Calculated properties

InGaZnO4 (amorphous, low density, 4.75 g/cm³), O atom (bonded to 1 In and 2 Ga; 3.30 Å from the defect) at interstitial H (charge -1; as a hydroxyl; nearest metals Ga at 2.5 Å, Zn at 2.5 Å, Ga at 2.9 Å, Zn at 2.9 Å and Zn at 3.2 Å) by DFT (r2SCAN) (remark: not checked against measurements; a learned potential made the glass; metals trap two of the electrons, and in HSE06 such forms are almost never as stable as charge +1; includes a lasting rearrangement of the glass; without the cell's charged background, about 0.2 eV higher per unit of positive charge; with the core hole its sign may differ) → O 1s binding energy shift in the initial-state approximation, relative to the O mean in the pristine film 0.47 eV, defect-induced initial-state shift in the O 1s binding energy of the same atom 0.10 eV